DFT results

formula  symmetry  system  theory  remark  result
BaCuCrAs2  I-4m2  (100) surface, 8.1 Å film  MVS  -  D(E) averaged from about 0.2 eV below to about 0.2 eV above E<sub>F</sub> 0.359 states/eV per atom; spin polarisation near the Fermi level 99.83 %; highest spin moment of any atom 3.487 Bohr magnetons
(101) tetragonal NbFe<sub>4</sub>Pt<sub>5</sub> surface  #123  10.8 Å thin film  r2SCAN meta-GGA  -  D(E) averaged from about 0.2 eV below to about 0.2 eV above E<sub>F</sub> 0.585 states/eV per atom; spin polarisation near the Fermi level -36.24 %; highest spin moment of any atom 3.424 Bohr magnetons
tetragonal CaCu<sub>4</sub>Zn<sub>4</sub>  #87  -  HSE06 hybrid DFT  -  D(E) averaged from about 0.2 eV below to about 0.2 eV above E<sub>F</sub> 0.305 states/eV per atom
(100) tetragonal Nb<sub>6</sub>VPt surface  #139  11.4 Å thin film  HSE06 hybrid DFT  -  D(E) averaged from about 0.2 eV below to about 0.2 eV above E<sub>F</sub> 0.714 states/eV per atom
(0001) rhombohedral Sc<sub>2</sub>Hf<sub>2</sub>Co<sub>3</sub> surface  #166  14.0 Å thin film  r²SCAN+rVV10  -  D(E) averaged from about 0.2 eV below to about 0.2 eV above E<sub>F</sub> 0.381 states/eV per atom
(101) tetragonal ZrPd<sub>5</sub>Zn<sub>4</sub> surface  #123  11.8 Å thin film  HSEsol  doubtful  D(E) averaged from about 0.2 eV below to about 0.2 eV above E<sub>F</sub> 0.332 states/eV per atom
TaRu2Fe  Fm-3m  (110) surface, 4.3 Å film  r2SCAN meta-GGA  -  D(E) averaged from about 0.2 eV below to about 0.2 eV above E<sub>F</sub> 0.779 states/eV per atom; spin polarisation near the Fermi level 3.73 %; highest spin moment of any atom 3.345 Bohr magnetons
(11-20) trigonal RuIrPd surface  #156  6.8 Å thin film  HSE06 hybrid DFT  -  D(E) averaged from about 0.2 eV below to about 0.2 eV above E<sub>F</sub> 0.718 states/eV per atom
(110) tetragonal Sc<sub>5</sub>Ru<sub>4</sub>Au surface  #123  6.8 Å thin film  HSE06 hybrid DFT  -  D(E) averaged from about 0.2 eV below to about 0.2 eV above E<sub>F</sub> 0.717 states/eV per atom
(10-11) rhombohedral Ag<sub>2</sub>Al<sub>3</sub> surface  #166  7.6 Å thin film  WC  -  D(E) averaged from about 0.2 eV below to about 0.2 eV above E<sub>F</sub> 0.345 states/eV per atom
(110) tetragonal Ag<sub>2</sub>Cu<sub>7</sub> surface  #139  3.9 Å thin film  DFT-LDA  doubtful  D(E) averaged from about 0.2 eV below to about 0.2 eV above E<sub>F</sub> 0.314 states/eV per atom
IrCo4Ag3  P3m1  (11-20) surface, 4.0 Å film  HSE06 hybrid DFT  -  D(E) averaged from about 0.2 eV below to about 0.2 eV above E<sub>F</sub> 0.232 states/eV per atom; highest spin moment of any atom 2.262 Bohr magnetons